Computed values

We ran HSE06 hybrid DFT on a neutral Zn vacancy (next to 6 Al and 3 Mg) in MgZnAl [P31m] (27-atom cell, from the pure elements) (remark: doubtful: it includes the strain energy of another functional's geometry) and found that its energy of formation is 0.78 eV.
When ordered Ta0.25Nb0.75Ni3 [#71] is calculated with MACE-MPA-0 (machine-learned potential), the B0 is 225 GPa.
We ran r2SCAN meta-GGA on NbO6SnTa [#8] and found that its volume is 14.9 Å^3/atom.
When the neutral Co vacancy in CoSnTi [#194] (36-atom cell) is calculated with DFT (PBEsol), the DOS within ~0.4 eV of EF is 0.885 states/eV per atom.
We ran r2SCAN meta-GGA on the (100) surface of Ta2AuAl [I4/mmm] (9.7 Å film) and found that its E_vac − EF is 4.24 eV.
We ran r2SCAN meta-GGA on the (110) surface of LaCoPdP2 [P4/nmm] (8.2 Å film) and found that its DOS within ~0.2 eV of EF is 0.598 states/eV per atom.
When NbPd2 [Immm] is calculated with DFT-LDA, the computed band-gap energy is 0.00 eV.
We ran HSE06 hybrid DFT on the neutral As vacancy (site 3 of 3) in Al6As3InP4 [#160] (42-atom cell) and found that its computed widest DOS gap near the Fermi level EF is 0.556 eV and its computed energy gap between occupied and unoccupied states is 0.000 eV.